Task: estimate the r2SCAN+rVV10 result for phosphorus replacing oxygen (PO) (next to 2 Bi) in Bi6MoO12 (space group R-3) (substituted fraction x = 1/24) (remark: doubtful: it includes the strain energy of another functional's geometry).
Answer: ΔE_sub 5.51 eV

Task: estimate the MS-B86bl result for titanium replacing chromium (TiCr) in WCr2 (space group Fd-3m) (substituted fraction x = 1/16) (remark: doubtful: it includes the strain energy of another functional's geometry).
Answer: ΔE_sub 0.14 eV

Q: What does MACE-MPA-0+D3(BJ) (machine-learned potential) give for tin replacing indium (SnIn) (site 1 of 2) in In4GaAlAs6 (space group C222) (substituted fraction x = 1/8)?
A: The ΔE_sub is 0.59 eV.

Task: estimate the BEEF-vdW result for Lu substituting for Sn in Ti3Sn (space group Pm-3m) (1 in 8).
Answer: ΔE_sub 1.94 eV

Task: estimate the MACE-MPA-0 (machine-learned potential) result for Bi substituting for Si in Ag2CdSiS4 (space group Pmn21) (1 in 4).
Answer: ΔE_sub 2.10 eV

Task: estimate the HSE result for Pt substituting for Ge in rutile GeO2 (space group P42/mnm) (1 in 8).
Answer: ΔE_sub 3.61 eV

Q: What does rMS-RPBEl give for selenium replacing antimony (SeSb) in chalcopyrite ZnSiSb2 (substituted fraction x = 1/32) (remark: doubtful: it includes the strain energy of another functional's geometry)?
A: The ΔE_sub is 0.36 eV.

Q: What does rMS-RPBEl give for lead replacing indium (PbIn) (site 6 of 6) in In6GaAs7 (space group Cm) (substituted fraction x = 1/18) (remark: doubtful: it includes the strain energy of another functional's geometry)?
A: The ΔE_sub is 0.97 eV.

Q: What does DFT-LDA give for tellurium replacing selenium (TeSe) in Sc4Sb3Se (space group Pmm2) (substituted fraction x = 1/4) (remark: doubtful: it includes the strain energy of another functional's geometry)?
A: The ΔE_sub is 0.64 eV.

Q: What does MACE-MPA-0 (machine-learned potential) give for germanium replacing phosphorus (GeP) (site 1 of 6) in ordered In0.5Al0.5P (space group Cm) (substituted fraction x = 1/18)?
A: The ΔE_sub is 1.30 eV.

Q: What does GGA-PBEsol give for indium replacing tin (InSn) in Ni2SnAs (space group Pmmn) (substituted fraction x = 1/8)?
A: The ΔE_sub is 0.19 eV.

Q: What does DFT-LDA give for arsenic replacing tin (AsSn) (site 6 of 7) in Sn7Ge2Si5 (space group Imm2) (substituted fraction x = 1/14) (remark: doubtful: it includes the strain energy of another functional's geometry)?
A: The ΔE_sub is 0.23 eV.

Task: estimate the optPBE-vdW result for niobium replacing zirconium (NbZr) in Y4ZrSi3 (space group P-31m) (substituted fraction x = 1/4).
Answer: ΔE_sub 0.58 eV

Q: What does r2SCAN+rVV10 give for zinc replacing gold (ZnAu) in Y6AuAg5 (space group P2/m) (substituted fraction x = 1/4)?
A: The ΔE_sub is 1.09 eV.

Q: What does DFT-LDA give for mercury replacing gallium (HgGa) (site 2 of 3) in Ca2Zn3Ga4Si (space group C222) (substituted fraction x = 1/12) (remark: doubtful: it includes the strain energy of another functional's geometry)?
A: The ΔE_sub is -0.07 eV.

Task: estimate the r2SCAN+SOC result for magnesium replacing zirconium (MgZr) (7-fold site) in Zr5Te4 (space group I4/m) (substituted fraction x = 1/15) (remark: doubtful: it includes the strain energy of another functional's geometry).
Answer: ΔE_sub 1.06 eV